Computed values

LAK on r2SCAN geometries predicts that a Ga atom (bonded to 4 O; 3.60 Å from the defect) at an O vacancy holding two H (charge 0; as two H on metals; the missing O was bonded to 2 In, 1 Ga and 1 Zn; nearest metals In at 2.1 Å, Zn at 2.2 Å, Ga at 2.3 Å, In at 2.6 Å and Zn at 3.0 Å) in amorphous InGaZnO4 (remark: such values missed their lab check; a learned potential made the glass) has a quadrupole coupling C_Q of ⁷¹Ga of 7.4 MHz.